Computed values

| crystal | system | functional | remark | isotropic ²⁷Al HFCC [MHz] | ²⁷Al dipolar hyperfine coupling b (A∥ = a_iso + 2b) [MHz] |
|---|---|---|---|---|---|
| 2H-aluminum nitride | substitutional Ir impurity at the Al site (Ir_Al), charge 0, spin 1, about C3v symmetry, nucleus: Al with 4 N at 1.85 to 1.89 Å, 3.16 Å from the atom with the most spin, mean of 6 alike | r2SCAN on HSE06 geometries | the isotropic part lacks core polarization | 7.31 | 0.67 |